compound & space group & method & vacuum work function [eV] \\
\hline
TaCoPtZn (110) surface & F-43m, #216 & r2SCAN & 4.76 \\